[transition-state theory on ωB97M-V//r²SCAN+rVV10] a-Si₃N₄ with 4.3 NH₂/nm² and 4.3 NH/nm², HfCl4 adsorbed on a full inhibitor layer of dichlorodimethylsilane (bound by SiMe2Cl2 + H* → SiC2H6Cl* + HCl; 2.6 per nm²), in-plane cell area 1.16 nm², pressure of the gas 10 Pa (remark: not checked against measurements; one patch of a glass that a learned potential made; the slab has a lower form; with estimated vibrations): log10 of the equilibrium fractional coverage by the intact molecule at 250 °C, ignoring reactions = -7.7
[LAK ΔSCF on r²SCAN geometries] amorphous InGaO_x (In/Ga = 3/1), nearest metal to an H on metal at an O vacancy holding one H (charge +1) (remark: not checked against measurements; a learned potential made the glass; some sites include a lasting rearrangement of the glass): 1σ of the In 3d CLS (N = 5 sites with In as that atom) = 0.11 eV